{"formula": "beryllium chromate (BeCrO4)", "sg": "I-4, No. 82", "xc": "HSE", "calculated minimum direct band gap [eV]": 4.09}
{"formula": "potassium germanium chloride (KGeCl3)", "sg": "Pna2_1, No. 33", "xc": "HSE", "calculated minimum direct band gap [eV]": 3.46}